{"formula": "Ti2PtAl5", "sg": "P2", "xc": "EAM (force field)", "bulk modulus B [GPa]": 102}
{"formula": "HfNF", "sg": "F-43m", "xc": "rSCAN", "bulk modulus B [GPa]": 238}
{"formula": "Ag3IBr2", "sg": "P-3m1", "xc": "r2SCAN meta-GGA", "bulk modulus B [GPa]": 43}
{"formula": "YFeO3 (YFO)", "sg": "Pm-3m", "xc": "DFT (PBE)", "bulk modulus B [GPa]": 181}